Calculations on the (010) surface of monoclinic NiV2S4 (nickel vanadium sulfide) (space group C2/m) (4.8 Å thin film) with PBEsol yield a WF of 5.19 eV. With r2SCAN, we obtain for a (001)-oriented slab of CmAs (film thickness ~12 Å) a WF of 3.84 eV. Calculations on the (100) surface of monoclinic Pt4NiCu5 intermetallic (space group C2/m) (13.0 Å thin film) with HSE06 (remark: doubtful) yield a WF of 4.96 eV. With SOGGA, we obtain for the (101) surface of tetragonal TiAu4 intermetallic (space group I4/m) (6.7 Å thin film) a WF of 5.01 eV. With MGGAC, we obtain for the (010) surface of Au2GaSn2 (space group Cmc21) (6.5 Å film) (remark: doubtful: the k-mesh, or the interpolation on it, may be too coarse) a WF of 4.39 eV. With r2SCAN, we obtain for the (010) surface of Ca4AuAgN2 (space group Amm2) (8.8 Å film) a WF of 3.00 eV. Calculations on the (100) surface of Ti2Al5 (space group C2/m) (11.3 Å film) with r2SCAN yield a WF of 3.71 eV. With HSE06, we obtain for the (11-20) surface of trigonal BaCaAg2Zn2 intermetallic (space group P-3m1) (4.7 Å thin film) a WF of 3.10 eV.